compound; symmetry; functional; result
LuCuS2; Pnma; r2SCAN meta-GGA; "bulk modulus divided by modulus of rigidity 2.11; longitudinal wave velocity 4.53 km s⁻¹; transverse sound velocity 2.44 km s⁻¹; average speed of sound 2.72 km s⁻¹; T_D 300 K; amorphous limit of the lattice thermal conductivity 0.72 W/(m K)"
RbCuCl2F; I4/mcm; r2SCAN meta-GGA; electron effective mass 2.60 m₀
Na3Cr4F12; R-3; r2SCAN+U; mean atomic volume 13.1 Å3/atom
lead orthostannate; P42/mbc; r2SCAN meta-GGA; mean atomic volume 17.6 Å3/atom
C2H5N3OS; P21/c; r2SCAN+rVV10; "minimum H–N interatomic distance 1.01 Å; minimum C–H interatomic distance 1.10 Å; minimum C–O interatomic distance 1.23 Å; minimum C–N interatomic distance 1.32 Å; minimum C–S interatomic distance 1.70 Å"
MgCr2F12; P-1; r2SCAN+U+rVV10; "bulk modulus divided by modulus of rigidity 1.41; longitudinal wave velocity 3.59 km s⁻¹; transverse sound velocity 2.17 km s⁻¹; average speed of sound 2.40 km s⁻¹; T_D 314 K; amorphous limit of the lattice thermal conductivity 0.85 W/(m K)"
scandium chromite; Pnma; r2SCAN+U; "elastic stiffness C11 457 GPa; elastic stiffness C12 149 GPa; elastic stiffness C13 167 GPa; elastic stiffness C22 297 GPa; elastic stiffness C23 128 GPa; elastic stiffness C33 353 GPa"
Ag2VF7; C2/c; r2SCAN shifted to the HSE06 gap; "n at 589 nm along the indicatrix axis 30° from the crystallographic c axis 2.05; index of refraction along b at a wavelength of 589 nm 2.42; refractive index at 589 nm in a direction 10° from the a axis 2.66"
Ta2Nb4W; P-1; r2SCAN meta-GGA; "intraband plasma frequency 6.77 eV; RMS Fermi velocity 5.24 ×10⁵ m/s; ρλ 6.22 ×10⁻¹⁶ Ω m²; smallest intraband plasma frequency 6.47 eV; maximum plasma frequency 7.04 eV; resistivity–mean free path product along the best axis 5.91 ×10⁻¹⁶ Ω m²"
Y2IrGeSi; C2/m; r2SCAN meta-GGA; "shear modulus of elasticity 72.3 GPa; Young's modulus 178 GPa; Poisson ratio (ν) 0.23; theoretical density 7.82 g/cm^3; inverse volume compressibility 110 GPa; universal anisotropy index A^U 0.14"
Sr3LaAg4; P4/mmm; r2SCAN meta-GGA; mean atomic volume 29.2 Å3/atom
BaZnPF; P4/nmm; r2SCAN meta-GGA; "EFG V_zz (Ba) -1.06 ×10²¹ V/m²; EFG asymmetry parameter η at the Ba site 0.00; magnitude of the Ba quadrupole coupling constant 6.03 MHz; highest-frequency Ba NQR line 3.02 MHz; EFG V_zz (Zn) -0.033 ×10²¹ V/m²; EFG asymmetry parameter η at the Zn site 0.00"
SrB2S4; P21/c; HSE06 hybrid DFT; calculated electronic band gap 3.82 eV
Ba2CuZn2; C2/m; r2SCAN meta-GGA; "⟨V_Bader⟩(Ba) 31.8 Å^3; ⟨V_Bader⟩(Cu) 25.3 Å^3; ⟨V_Bader⟩(Zn) 30.6 Å^3"
C18H20N4O8; P-1; r2SCAN+rVV10; energy offset between the first and second valence bands 0.41 eV
ZrNb2V9; R-3m; r2SCAN meta-GGA; "imaginary dielectric function ε_2 (interband only) at 0.5 eV 135; imaginary dielectric function ε_2 (interband only) at 0.75 eV 71; imaginary dielectric function ε_2 (interband only) at 1 eV 50; imaginary dielectric function ε_2 (interband only) at 1.25 eV 39; imaginary dielectric function ε_2 (interband only) at 1.5 eV 35; imaginary dielectric function ε_2 (interband only) at 2 eV 30"